formula; symmetry; system; theory; remark; result
shorted FeCAP made of (001)-oriented Pca21 Hf0.5Zr0.5O2 and (111)-oriented, tantalum-terminated TaN electrodes; -; abrupt monodomain MFM stack, ordered alloy of 6 cation layers, rs-TaN strained to the ferroelectric's lattice, P with respect to cubic fluorite; r2SCAN+rVV10; "not checked against measurements; the film is so thin that its interfaces distort its middle; an electrode reconstructed"; "P⊥ (E = 0, mid-film structure, vs. cubic fluorite) 63.1 μC cm⁻²; electric displacement field (D) at the film midplane 65.2 μC cm⁻²; out-of-plane lattice strain in the center of the film relative to bulk under the same in-plane strain -0.7 %"
amorphous Ga2O3; -; "O vacancy (charge +1; the missing O was bonded to 3 Ga; nearest metals Ga at 1.6 Å, Ga at 1.9 Å, Ga at 2.3 Å, Ga at 3.0 Å and Ga at 3.7 Å)"; DFT (r2SCAN); "not checked against measurements; a learned potential made the glass; this form is never the stable one in HSE06"; "overall ESR hyperfine broadening from In, Ga and H nuclei (standard deviation σ) 83.2 mT; rms width of the whole ESR spectrum from In, Ga and H hyperfine coupling with the dominant nucleus omitted 14.9 mT; effective fraction of the ~180-atom cell over which the spin is delocalised (participation ratio) 0.034"
diamond (carbon); -; substitutional B, uncharged, spin moment 1 μB per defect, 1e20 defects per cm³; PBEsol (partly with r2SCAN force constants) + T-matrix and Boltzmann transport; "the same calculation in r2SCAN missed its lab check; leaves out scattering by the defect's spin or reorientation; the change in the bonds probably reaches beyond the atoms calculated; rough, as its electronic state depends on the k-points; the force constants are rough; sensitive to a small gap between the defect's levels"; "⟨τph-def⁻¹⟩ at 4 THz (IFC perturbation only) 0.23 ns⁻¹; ⟨τph-def⁻¹⟩ at 6 THz (IFC perturbation only) 1.0 ns⁻¹; ⟨τph-def⁻¹⟩ at 8 THz (IFC perturbation only) 3.0 ns⁻¹; ⟨τph-def⁻¹⟩ at 12 THz (IFC perturbation only) 15 ns⁻¹; ⟨τph-def⁻¹⟩ at 16 THz (IFC perturbation only) 76 ns⁻¹; ⟨τph-def⁻¹⟩ at 24 THz (IFC perturbation only) 48 ns⁻¹"
ruthenium; -; V_Ru-mediated Zr_Ru diffusion, path: the lowest for long-range travel; DFT-PBEsol; -; migration barrier Em 2.66 eV
gas-phase abstraction Mo(PhEt)2 + OH → Mo(cyclo[C(CHCH3)CHCHCHCHCH])(PhEt) + H2O; -; PhEt: ethylbenzene; ωB97M-V//ωB97X-D3(BJ); -; "Eckart κ(T) for the highest transition state at T = 100 °C 1; Eckart κ(T) for the highest transition state at T = 200 °C 1; Eckart κ(T) for the highest transition state at T = 300 °C 1; Eckart κ(T) for the highest transition state at T = 400 °C 1"
one Co atom on free-standing pristine monolayer 1T-HfSe2; -; where it lands, in a periodic sheet of 48 atoms; HSE06+rVV10 on r2SCAN+rVV10 geometries; the spin state depends on the k-mesh; "HOMO energy relative to the vacuum level on the atom's side -5.01 eV; lowest unoccupied eigenvalue aligned to the electrostatic vacuum potential on the atom's side -4.69 eV"
unmodified (-111) face of monoclinic-phase HfO2; -; ligand transfer O* + CF4 → O-CF3* + F*, which hands F to a top Hf atom (originally bonded to 6 O), surface unit cell of 1.31 nm²; ωB97M-V//r2SCAN+rVV10; not checked against measurements; "intrinsic barrier from the adsorbed state 2.27 eV; energy of the TS referenced to the separated reactants 1.85 eV; energy barrier for the back reaction 4.09 eV; overall barrier (largest rise from any state to a later one) 2.27 eV"
bare Rh(111); -; "O atom (in C8H10O2Ru; bonded to C; one of 2 alike) of the adsorbed product of the step Ru(dmbd)(CO)3 → Ru(dmbd)(CO)2* + CO* (dmbd = 2,3-dimethylbutadiene), coverage 1.01 per nm²"; r2SCAN ΔSCF on r2SCAN+rVV10 geometries; "its lab check passed, but had no case like this; the product may have lower forms"; O 1s core-level binding energy (CLBE, Fermi-level reference, aligned to one measured peak) 530.94 eV
a single Mn adatom at a close-packed step of Cu(100); -; -; DFT-PBEsol; the same calculation in r2SCAN+rVV10 missed its lab check on metal adatoms; adsorption energy at the base of the step, with respect to an isolated atom (negative means binding) -3.591 eV
Zr5Sb3Se; P63/mcm; r2SCAN structure; r2SCAN + SOC + Boltzmann transport with a constant relaxation time; the same calculation in r2SCAN missed its lab check on Hall coefficients for a constant mean free path; "ordinary Hall coefficient R0 at 295 K in a weak field parallel to a (negative for electron-like carriers) 1.90 ×10⁻¹⁰ m³/C; ordinary Hall resistivity per unit field ρH/B at 295 K for weak B along c (negative for electron-like conduction) 10.5 ×10⁻¹⁰ m³/C; orientation-averaged normal Hall coefficient at 295 K (low field, negative for n-type conduction) 4.78 ×10⁻¹⁰ m³/C"
polar orthorhombic (Pca21) ZrO2 with C on 3.12% of the cation sites; -; stress-free, one quasi-random Zr31CO64 cell, single domain, axis 1 the long one and 3 along the polarization as counted from fluorite; DFT (r2SCAN); not checked against measurements; "d33 -1.0 pm/V; d31 -3.8 pm/V; d32 -2.9 pm/V; d15 -3.7 pm/V; d24 7.7 pm/V; effective thin-film piezoelectric constant d33,f, clamped in plane, along c -3.01 pm/V"
an adlayer of CH2CHCH2 on Si-terminated CoSi2(111); -; 1.12 nm² cell; rev-vdW-DF2; "the surface itself rearranges; the thin slab's top layer has slid"; "eΦ at an adsorbate coverage of 4.5 per nm² 3.93 eV; mean Bader charge per adsorbate at 4.5 per nm² -1.01 e; eΦ at an adsorbate coverage of 5.4 per nm² 3.93 eV; mean Bader charge per adsorbate at 5.4 per nm² -0.89 e; eΦ at an adsorbate coverage of 6.3 per nm² 4.17 eV; mean Bader charge per adsorbate at 6.3 per nm² -0.82 e"
the gas-phase dissociation FeOBr2⁻ → FeOBr + Br⁻; -; -; ωB97M-V//ωB97X-D3(BJ); "not checked against measurements; the double hybrid and the other functionals disagree"; E_diss at 0 K 2.63 eV
a-InGaZnO4 model prepared by cooling at 3 K/ps; -; "O atom (bonded to 1 In and 2 Ga; 3.81 Å from the defect) at interstitial H (charge -1; as a hydroxyl; nearest metals Ga at 2.3 Å, Ga at 2.5 Å, In at 2.7 Å, In at 2.9 Å and Ga at 2.9 Å)"; HSE06 on r2SCAN geometries; "such values missed their lab check; a learned potential made the glass; it may ionize in a larger cell; metals trap two of the electrons, and in HSE06 such forms are almost never as stable as charge +1; includes a lasting rearrangement of the glass"; ¹⁷O quadrupolar coupling constant C_Q 6.02 MHz
Cu2O(100) slab with 5.6 bridge-bonded OH per nm² (native Cu oxide model); -; "reaction O-H* + Ru(tmm)(CO)3 → O-Ru(CO)3(tmm·H)* (Ru(tmm)(CO)3 = tricarbonyl(trimethylenemethane)ruthenium) at a full inhibitor layer of aniline (bound by aniline + OH* → C6H6N* + H2O; 4.2 per nm²), less one molecule per cell,, 1.43 nm² surface unit cell"; HSE06-D3(BJ)//r2SCAN+rVV10; "not checked against measurements; from a constrained structure, not a true saddle"; "transition-state energy referenced to the reactants at infinite separation 1.41 eV; transition-state energy relative to the adsorbed state 2.08 eV; ΔETS, inhibited minus uninhibited surface, each at its best site 1.09 eV"
gas-phase ion-pair formation e⁻ + MoCp(NH2) → MoCp⁺ + NH2⁻ + e⁻; -; -; ωB97M-V//ωB97X-D3(BJ); not checked against measurements; thermochemical threshold Eth(0 K) 9.32 eV